According to r²SCAN-D4//PBE0-D3(BJ), the gas-phase reaction Ta(NtBu)(NEtMe)3 + SiH4 → Ta(NtBu)H(NEtMe)2 + SiH3(NEtMe) (remark: not checked against measurements) has a heat of reaction at 298 K (ΔH, negative if exothermic) of 53.3 kJ mol⁻¹.
At the ωB97M-V//ωB97X-D3(BJ) level, the gas-phase protolysis SiH3N(CH3)2 + HI → SiH3I + HN(CH3)2 shows a heat of reaction ΔH at 298 K of -25.9 kJ mol⁻¹, a ΔG of reaction at 100 °C and 1 bar of -29.2 kJ mol⁻¹, a ΔG of reaction at 200 °C and 1 bar of -30.1 kJ mol⁻¹, a ΔG of reaction at 300 °C and 1 bar of -30.8 kJ mol⁻¹ and a ΔG of reaction at 400 °C and 1 bar of -31.4 kJ mol⁻¹.
According to PW6B95-D3(BJ)//ωB97X-D3(BJ), the gas-phase reaction HF + Si(OSiH3)3 → H + SiF(OSiH3)3 (second reactant: a molecular model of an E′ centre, which is a threefold Si with an unpaired electron; surface modeled: silica) (remark: not checked against measurements) has a heat of reaction ΔH at 298 K of -119.9 kJ mol⁻¹.
At the CCSD(T)//PBE0-D3(BJ) level, the gas-phase reaction TiCp(OMe)3 + H2 → TiCpH(OMe)2 + MeOH (remark: not checked against measurements) shows a heat of reaction at 298 K (ΔH, negative if exothermic) of 113.8 kJ mol⁻¹.
At the ωB97M(2)//PBE0-D3(BJ) level, the gas-phase reaction Hhfac → CF3CCC(CF3)O + H2O (Hhfac: hexafluoroacetylacetone (enol), hfac: hexafluoroacetylacetonate) (remark: not checked against measurements) shows a ΔH_rxn at 298 K of 198.7 kJ mol⁻¹.
At the r²SCAN-D4//ωB97X-D3(BJ) level, the gas-phase reaction HfI4 + Si(OH)(OSiH3)3 → Hf(OH)I3 + SiI(OSiH3)3 (second reactant: a molecular model of a lone silanol; surface modeled: silica) (remark: not checked against measurements) shows a heat of reaction ΔH at 298 K of 30.3 kJ mol⁻¹.
According to ωB97M(2)//PBE0-D3(BJ), the gas-phase reaction SbH2(OtBu) → SbH + tBuOH (remark: not checked against measurements) has a heat of reaction at 298 K (ΔH, negative if exothermic) of 93.6 kJ mol⁻¹.
According to r²SCAN-D4//ωB97X-D3(BJ), the gas-phase insertion TiBr4 + SiH2 → Ti(SiH2Br)Br3 (remark: the same calculation in ωB97M-V missed its lab check on transition metals' reaction enthalpies) has a heat of reaction ΔH at 298 K of -163.2 kJ mol⁻¹.
At the RPBE//PBE0-D3(BJ) level, the gas-phase reaction BH2N(CH3)2 → BN(CH3)2 + H2 (remark: not checked against measurements) shows a ΔH_rxn at 298 K of 292.8 kJ mol⁻¹.
At the r²SCAN+rVV10//PBE0-D3(BJ) level, the gas-phase reaction MoO2Cl2 → MoO2Cl + Cl shows a ΔH_rxn at 298 K of 430.4 kJ mol⁻¹.
At the ωB97M-V//PBE0-D3(BJ) level, the gas-phase reaction TiI4 + H2 → TiHI3 + HI (remark: not checked against measurements) shows a heat of reaction at 298 K (ΔH, negative if exothermic) of 144.7 kJ mol⁻¹, a ΔG_rxn at 298 K and 1 bar of 129 kJ mol⁻¹, a ΔG_rxn at 500 K and 1 bar of 118 kJ mol⁻¹ and a ΔG_rxn at 700 K and 1 bar of 106 kJ mol⁻¹.
At the optB88-vdW//PBE0-D3(BJ) level, the gas-phase reaction CH3CH(CH3)NCCH2 → CH3CHCH2 + CH2CNH (remark: not checked against measurements) shows a ΔH_rxn at 298 K of 80.2 kJ mol⁻¹.